crystal & symmetry & system & method & result \\
\hline
CdGa2GeAs4 & I-42m & - & r²SCAN+rVV10 & net spin moment 0.0 Bohr magnetons per atom \\
CdBaPF & P4/nmm, #129 & temperature: 300, carriers: electrons, doping: 19 & r²SCAN & calculated band gap with SOC 1.43 eV \\